Computed values

compound & symmetry & theory & formation energy [eV/atom] \\
\hline
Y$_3$Fe$_7$B$_2$ & P6$_3$/mmc, no. 194 & DFT (r2SCAN) & -0.1 \\
Ni$_2$Ta$_9$Se$_6$ & P$\bar{6}$2m, no. 189 & DFT (r2SCAN) & -0.6 \\
Ti$_2$WB$_6$ & P6/mmm, no. 191 & DFT (r2SCAN) & -0.8 \\
RbKOs$_2$O$_8$ & I$\bar{4}$m2, no. 119 & DFT (r2SCAN) & -1.4 \\